{"formula": "Nb2MnFeIr2Al2", "sg": "P-4m2, #115", "case": "+0.75% biaxial strain in the (001) plane", "xc": "PBEsol", "net magnetic moment [μB/atom]": 0.11}
{"formula": "Al4PAsSb2", "sg": "Cm, #8", "case": "-3% uniaxial strain along [001]", "xc": "mBJ", "hole mass (harmonic mean over directions) [m_e]": 0.296}